DFT results

r2SCAN gives AlB2-type titanium diboride a phonon-limited electrical resistivity at 300 K in the lowest-resistivity direction of 6.21 μΩ-cm.

PBEsol predicts that LiPdGa (P-3m1) has a phonon-limited electrical resistivity at 300 K in the lowest-resistivity direction of 7.89 μΩ-cm, a ratio of the largest to the smallest principal resistivity of 1.11, an electron-phonon resistivity at 77 K in the Ziman approximation of 1.46 μΩ-cm, a temperature coefficient of the phonon-limited resistivity at 300 K of 0.364 % per K, a Drude transport lifetime τtr at T = 300 K of 11.9 fs and a PBEsol plasma energy of 6.99 eV.